First-principles data

Crystal & Symmetry & Functional & Valence-band spin splitting Δv [meV] & VB spin-splitting coefficient α [eV Å] & Magnitude of the conduction-band spin splitting [meV] & Spin-splitting coefficient α for conduction electrons [eV Å] \\
\hline
C12H16Cd5Cl2N28O2 & #2 & r2SCAN with spin–orbit coupling & 0.00 & 0.00 & 0.00 & 0.00 \\